First-principles data

Task: estimate the DFT-HSE06 result for ilmenite-type ZnSiO₃.
Answer: theoretical widest gap near the Fermi level 5.962 eV and theoretical gap between filled and empty levels 5.962 eV